Calculated properties

Within r2SCAN+rVV10, C12H8CaN2O6 in P21/c is found to have a calculated band gap of 3.0 eV.
Within r2SCAN+rVV10, C19H30I2N5Rh in P1, triclinic is found to have an electrons per atom (filled shells, C 2p) of 2.9, a band centre from the valence band top (filled shells, C 2p) of -5.29 eV, an electrons per atom (filled shells, I 5p) of 5.6 and a band centre from the valence band top (filled shells, I 5p) of -0.69 eV.
Within hybrid DFT (HSE06), Co2O4Pa in Imma, orthorhombic is found to have a calculated band gap of 1.5 eV.
Within DFT (r2SCAN), Al3Hf3N in Fd-3m, cubic is found to have a mean Bader basin volume (Hf) of 15.2 Å³, a mean Bader basin volume (Al) of 18.0 Å³ and a mean Bader basin volume (N) of 11.7 Å³.
Within r2SCAN shifted to the HSE06 gap, CeCs2La2O6 in C2/m, monoclinic is found to have a refractive index at 589 nm (perpendicular to the ab plane) of 1.78, a refractive index at 589 nm (along a) of 1.91 and a refractive index at 589 nm (along b) of 1.91.
MnO8PaPu2 in Cmm2, orthorhombic was studied in r2SCAN+U, where its site moments (Mn) equals 4.25 μB.
Within DFT (r2SCAN), LaAgOS in P4bm is found to have a mean electron mass of 0.45 electron masses.
Ba(C2H2O4)(C2O4)·2H2O in C2/c, monoclinic was studied in r2SCAN+rVV10, where its field gradient Vzz (Ba) equals -8.36 ×10²¹ V/m², its field gradient's asymmetry (Ba) equals 0.86, its quadrupole coupling size (Ba) equals 47.7 MHz and its highest NQR line (Ba) equals 26.6 MHz.
Within r2SCAN+rVV10, LaCuSe2 in P21/c is found to have a mean electron mass of 0.32 electron masses.
Pt4RhSc5 in P4/mmm, tetragonal was studied in DFT (r2SCAN), where its colour CIELAB (L*) equals 78, its colour CIELAB (a*) equals -2, its colour CIELAB (b*) equals 43 and its colour CIELAB (C*) equals 43.
Within r2SCAN+rVV10, Cl6NaO2Re2 in Immm, orthorhombic is found to have a reflectance (450 nm) of 31 %, a reflectance (550 nm) of 39 %, a reflectance (633 nm) of 44 % and a reflectance (650 nm) of 44 %.
AuCaPdSn2 in P4/nmm, tetragonal was studied in DFT (r2SCAN), where its calculated band gap with spin-orbit coupling equals 0.00 eV.